DFT results

HSE06 run on MgSc₄ZnO₈ [R3m], neutral O vacancy (V_O) (next to 3 Sc and 1 Zn), periodic cell with 28 atoms finished: calculated widest band gap in the vicinity of the Fermi level = 2.723 eV, calculated HOMO-LUMO gap = 2.723 eV
HSE12 run on TaMo2C2 [C2/m] finished: calculated energy gap = 0.0 eV
r²SCAN+rVV10 run on Ge₂Bi₂S₂Te₃ [R3m], As atom occupying a Te lattice site (As_Te) (next to 3 Ge), 8.33% As doping finished: a = 4.095 Å, c lattice constant = 51.70 Å, ⟨d⟩ from the doped site to its 3 NNs = 2.559 Å, per-atom volume change ΔV/V_0 = -1.665 %
PBEsol run on (010) Ti₂WMoC₄ surface [C2/m], 7.6-Å-thick slab finished: workfunction = 4.2 eV
optPBE-vdW run on Pd7CuAu [Cm] finished: calculated energy gap = 0.0 eV
r²SCAN run on rutile HfO2 [P42/mnm], (001) surface, 6.4 Å film finished: calculated energy gap = 4.8 eV [observed: bulk HfO2 (phase not stated): band gap 5.8 eV (approximate value)]
PBEsol run on YHf₂Zr₃N₆ [C2/m] finished: atomic volume = 12 Å³/atom
r²SCAN+SOC run on (100) IrCu surface [C2/m], 4.3-Å-thick slab finished: calculated energy gap = 0.0 eV
rev-vdW-DF2 run on Nb₂GaC (niobium gallium carbide) [R3̄m], (112̄0)-oriented surface, 9.4-Å-thick slab (remark: doubtful: it includes the strain energy of another functional's geometry) finished: γ_surf = 2.6 J/m²
vdW-DF2 run on Ti₂IrPdCu₂Al₂ [P4̄m2] finished: electronic density of states near the Fermi level (within about 0.4 eV) = 0.565 states/eV per atom
r²SCAN run on HfPd5Cu2 [I4/mmm], (100) surface, 6.0 Å film finished: γ_surf = 1.9 J/m²
PET-OMat-S (machine-learned potential) run on Mo₅B₂P [I4/mcm] finished: atomic volume = 12 Å³/atom
r²SCAN+rVV10 run on Pb₃SnTe₄ [Cmmm], neutral Te vacancy (V_Te) (next to 5 Pb and 1 Sn), periodic cell with 32 atoms finished: calculated widest band gap in the vicinity of the Fermi level = 0.354 eV, calculated HOMO-LUMO gap = 0.354 eV
rev-vdW-DF2 run on (112̄0) LiRuO₃ surface [R3c], 10.0-Å-thick slab (remark: doubtful: it includes the strain energy of another functional's geometry) finished: γ_surf = 1.3 J/m²
r²SCAN run on Cu₂AlBS₄ [I4̄], Zn atom occupying an Al lattice site (Zn_Al), 1 of 4 replaced finished: a = 5.126 Å, c lattice constant = 9.867 Å, ⟨d⟩ from the doped site to its 4 NNs = 2.301 Å, per-atom volume change ΔV/V_0 = 0.334 %
r²SCAN+rVV10 run on LaScCu₄ [P6/mmm] finished: E_form = -0.2 eV/atom
HISS run on YScN2 [I41/amd] finished: calculated minimum vertical band gap = 1.545 eV
DD-RSH-CAM run on 2H-tungsten diselenide, Ce atom occupying a W lattice site (Ce_W), 1 of 8 replaced (remark: doubtful: the moment doesn't fit the electron count, so bands are partly filled on this k-mesh) finished: calculated widest band gap in the vicinity of the Fermi level = 0.514 eV, calculated HOMO-LUMO gap = 0.000 eV, total magnetization of the cell = 1.5 μ_B, maximum site-projected spin moment = 0.315 μ_B [observed: undoped WSe2 (2H, P63/mmc): band gap 1.2 eV (bulk, indirect)]
SCAN+rVV10 run on ScFe₂Al₄ [I4/mmm], neutral Sc vacancy (V_Sc), periodic cell with 28 atoms finished: electronic density of states near the Fermi level (within about 0.4 eV) = 0.495 states/eV per atom, spin polarization P close to the Fermi level = -20.14 %, total magnetization of the cell = 14.34 μ_B, maximum site-projected spin moment = 2.197 μ_B
r²SCAN run on HfVAu4 [P4/mmm] finished: a = 3.501 Å, c lattice constant = 8.631 Å, mass per unit volume = 15.97 g/cm^3, average nearest-neighbour interatomic distance = 2.834 Å, shortest nearest-neighbor distance = 2.789 Å
r²SCAN run on Sn₃S₅Se, P atom occupying a S lattice site (P_S) (site 2 of 2) in a sheet, 1 of 20 replaced finished: a = 6.397 Å, out-of-plane distance between the outermost atoms = 3.144 Å, ⟨d⟩ from the doped site to its 3 NNs = 2.619 Å, ΔA_atom/A_atom = -0.234 %
r²SCAN+rVV10+SOC run on (001) AuAg surface [Pmma], 10.0-Å-thick slab finished: workfunction = 5.0 eV
r²SCAN run on La₈As₃PS₄ [R3̄m], neutral H at an interstitial site (Hᵢ), periodic cell with 32 atoms finished: maximum displacement of a host atom from its unrelaxed position = 0.144 Å
PBEsol run on LuScS₂Br₂, Se atom occupying a Br lattice site (Se_Br) (next to 2 Lu) in a sheet, 1 of 12 replaced finished: ΔE_sub = 2.7 eV
PET-OMat-S (machine-learned potential) run on Zr₂VSe₆ [R3̄], two-dimensional (2D) nanosheet, 1 ML (remark: doubtful: it includes the strain energy of another functional's geometry) finished: E_form = -1.1 eV/atom
r²SCAN+D3(BJ)-ATM run on La₃AgSiSe₇ [P6₃], Sb atom occupying a Se lattice site (Sb_Se) (site 1 of 3), 1 of 28 replaced (remark: doubtful: it includes the strain energy of another functional's geometry) finished: ΔE_sub = 3.0 eV
MS-PBEl run on Ba4SrCa3 [P4/mmm], neutral Sr interstitial, 32-atom cell, from the pure elements (remark: doubtful: it includes the strain energy of another functional's geometry) finished: formation energy = 1.5 eV
vdW-DF3-opt1 run on TiRhPtAu [I4̄m2] (remark: doubtful: it includes the strain energy of another functional's geometry) finished: E_form = -0.6 eV/atom
r²SCAN run on (101) Y₅Au₄Al surface [P4/mmm], 3.5-Å-thick slab finished: electronic density of states near the Fermi level (within about 0.2 eV) = 1.244 states/eV per atom
HSE06 run on PbCdS₂ [P1], Zn atom occupying a Cd lattice site (Zn_Cd) (site 3 of 3), 1 of 6 replaced (remark: doubtful: it includes the strain energy of another functional's geometry) finished: ΔE_sub = 0.2 eV
PBEsol run on HfZrCTe [P3̄m1], neutral C vacancy (V_C) (next to 6 Zr), periodic cell with 32 atoms finished: electronic density of states near the Fermi level (within about 0.4 eV) = 0.365 states/eV per atom
HSE12s run on WO₂Cl₂ (tungsten dichloride dioxide) [Cc], two-dimensional (2D) nanosheet, 3L finished: average electron effective mass = 0.47 m_0